hexagonal cadmium sulphide (space group P6_3mc) by HSE06 hybrid DFT => computed band gap with spin-orbit coupling 2.19 eV; vs measured: CdS (sphalerite, F-43m): band gap = 2.42 eV (298 K)